Computed values

DFT-PBEsol run on InGaZnO4 [P2/m], interstitial N, with its cations ordered, in the lowest form on its migration path (remark: a rival form or path lies close; not checked against measurements) finished: lowest principal value of the elastic dipole (positive if it expands the crystal) (charge +3, Fermi level at the valence band top) = 11.4 eV, middle principal value of the elastic dipole (positive if it expands the crystal) (charge +3, Fermi level at the valence band top) = 23.9 eV, highest principal value of the elastic dipole (positive if it expands the crystal) (charge +3, Fermi level at the valence band top) = 35.4 eV
DFT-PBEsol run on α-cristobalite SiO₂(101) slab bearing 4.9 single silanols (≡Si-OH) per square nanometer of surface, band of the antisymmetric C-H stretch of CH3 bonded to O (2 modes per cell) at the reacting site after the step O-H* + Hf(MeCp)2Me(OMe) → O-Hf(MeCp)2(OMe)* + CH4, supercell cross-section 1.6 nm² (remark: not checked against measurements; the product may have lower forms) finished: infrared intensity (per cell, field normal to the surface) = 4.7 km/mol